DFT results

Compound  Space group  Case  Theory  Remark  Result
wurtzite AlN  P63mc  interstitial Al, charge +2, spin 1/2, about C3v symmetry, nucleus: Al with 4 N at 1.83 to 2.21 Å and 1 Al at 2.41 Å, 2.41 Å from the atom with the most spin, mean of 3 alike  r2SCAN on HSE06 geometries  this charge is never the stable one  aluminum-27 nuclear quadrupole coupling eQV_zz/h 17.6 MHz; atomic spin population (Voronoi partitioning) 0.043 electrons
reaction of [Zn(H₂O)₆]²⁺ with SO₃²⁻ in water to give [Zn(SO₃)(H₂O)₅] and H₂O  -  ligand, in any protonation state: sulfite  ωB97M-V/SMD//B3LYP-D4 with no outer waters  this method missed its lab check; the method's mean absolute error on like measurements is 8.1 log units  log10 of the stability constant at 25 °C 15.1; standard-state reaction Gibbs free energy (25 °C) -86.1 kJ/mol